We ran HSE on 1T-HfS2 (space group P-3m1) and found that its calculated smallest valence-to-conduction band gap at the same k-point is 2.690 eV.

We ran GGA-PBEsol on La2NiZnO6 (space group R-3) (+3% strain along the [0001] axis, no transverse cell relaxation) and found that its calculated smallest valence-to-conduction band gap at the same k-point is 0.943 eV.

When H2CdGeO4 (space group Pm) (-3% equibiaxial strain in (001), other strain components zero) is calculated with HSE06@PBE, the calculated smallest valence-to-conduction band gap at the same k-point is 3.628 eV.

When Na2SrSnO4 (space group P-6m2) (+1.6% strain along the [0001] axis, no transverse cell relaxation) is calculated with GW (G0W0@PBE), the calculated smallest valence-to-conduction band gap at the same k-point is 2.690 eV.

We ran GW (G0W0@PBE) on Ga3AlP4 (space group P-4m2) (fixed Ga3AlAs4 cell) and found that its calculated smallest valence-to-conduction band gap at the same k-point is 1.520 eV.

We ran HSE on MgY2S4 (space group P-6m2) (fixed MgY2Se4 cell) and found that its calculated smallest valence-to-conduction band gap at the same k-point is 2.972 eV.

We ran DFT-LDA on In2AlP2As (space group P3m1) (biaxial ε∥ = +3%, (0001) plane) and found that its calculated smallest valence-to-conduction band gap at the same k-point is 0.381 eV.

We ran GGA-PBEsol on akimotoite (MgSiO3) (space group R-3) (+1% [0001] uniaxial strain) and found that its calculated smallest valence-to-conduction band gap at the same k-point is 6.125 eV. Measurements on unstrained MgSiO3 (enstatite, Pbca) find a band gap of 8.8 eV (300 K, normal-incidence specular reflectance).

We ran revPBE on BaBeTe2 (space group R-3m) and found that its calculated smallest valence-to-conduction band gap at the same k-point is 1.293 eV.

When InAlO3 (space group R32) (-3.6% equibiaxial strain in (10-10), other strain components zero) is calculated with HSE06@PBE, the calculated smallest valence-to-conduction band gap at the same k-point is 4.820 eV.

We ran PBE+D3(BJ)+SOC on InAl2P2As (space group Imm2) and found that its calculated smallest valence-to-conduction band gap at the same k-point is 1.452 eV.

We ran HSE06+D3(BJ) on Al2NP (space group P3m1) (biaxial ε∥ = +1.5%, (0001) plane) and found that its calculated smallest valence-to-conduction band gap at the same k-point is 0.339 eV.

When ScCdInO4 (space group R3m) (at 5 GPa) is calculated with r²SCAN, the calculated smallest valence-to-conduction band gap at the same k-point is 1.842 eV.

We ran HSE on TiSSe (space group C2/m) (fixed HfSSe cell) and found that its calculated smallest valence-to-conduction band gap at the same k-point is 0.643 eV.

We ran DFT-LDA on WMoSTe3 (space group P3m1) (+1.2% shear strain between [11-20] and [0001]) and found that its calculated smallest valence-to-conduction band gap at the same k-point is 0.651 eV.

We ran HSE06@PBE on ZnCdIn4Se8 (space group C2) and found that its calculated smallest valence-to-conduction band gap at the same k-point is 1.632 eV.